Simulation summary

hybrid DFT (HSE06) predicts that Ca3SO5 [Imm2, #44] (remark: doubtful: the cell and its end members may not have kept one structure) has an energy of mixing ΔE_mix (reference states: CaO2 and CaS2, both in space group Immm) of -14.92 meV/atom.